First-principles data

| Crystal | Symmetry | System | Functional | Remark | Result |
|---|---|---|---|---|---|
| AuTi$_{4}$SiC$_{2}$ | P-6m2, no. 187 | - | DFT-PBEsol | - | G$_{H}$ 95.13 GPa; E$_{Hill}$ 241.9 GPa; stiffness matrix element C11 301.6 GPa; stiffness matrix element C12 117.6 GPa; stiffness matrix element C13 102.6 GPa; stiffness matrix element C33 341.6 GPa |
| Pt$_{2}$Ti$_{2}$Mg | Immm, no. 71 | - | WC | - | magnetization M 0.2 μB per atom |
| tellurium | P3$_{1}$21, no. 152 | +1% [0001] uniaxial strain | PBEsol+D3(BJ) | doubtful: it relaxed to a cell whose proportions differ from the given one's by over 8% | lowest zone-center optical phonon frequency (negative if imaginary) 75.92 cm⁻¹ |
| Sn3TaSe6Te2 | P2/m | - | r2SCAN+rVV10 | - | enthalpy of formation -0.4 eV per atom |
| Nb2CuSn | P4/mmm | - | DFT-HSE06 | - | density of electronic states g(E) within roughly 0.2 eV on either side of the Fermi level 0.366 states/eV per atom; stiffness matrix element C11 184.0 GPa; stiffness matrix element C12 186.3 GPa; stiffness matrix element C13 111.3 GPa; stiffness matrix element C33 250.3 GPa; stiffness matrix element C44 105.4 GPa |
| AuCuIn$_{2}$ | Amm2, no. 38 | - | DFT-r2SCAN | - | atomic volume 20 Å^3/atom |
| ZnMgSeS | P1, no. 1 | (001) in-plane biaxial strain of +1.2% | DFT-r2SCAN | - | distance from sulfur to the furthest atom in its first coordination sphere 2.511 angstrom; out-of-plane strain normal to (001) -1.052 % |
| Zn$_{2}$Ge$_{2}$P$_{3}$Sb | C2, no. 5 | - | r2SCAN+SOC | - | atomic volume 22 Å^3/atom |
| Ta$_{4}$CN | C2/m, no. 12 | - | DFT-PBEsol | - | polycrystalline P-wave velocity 5.523 km/s; v$_{t}$ (polycrystal) 3.048 km/s; θ$_{D}$ from the mean sound velocity 425.8 K |
| Cd$_{5}$Se$_{3}$Te$_{2}$ | Immm, no. 71 | - | WC | - | enthalpy of formation -0.4 eV per atom |
| BaCa3O4 | Pm-3m | - | DFT-r2SCAN | - | volumetric mass density 4.152 g/cc; average nearest-neighbour interatomic distance 2.524 angstrom; lattice parameter a 5.048 angstrom; average distance between Ca and its 6 nearest neighbours 2.524 angstrom |
| hcp rubidium | P6$_{3}$/mmc, no. 194 | - | MACE-MPA-0 (machine-learned potential) | - | energy relative to bcc -9.35 meV per atom |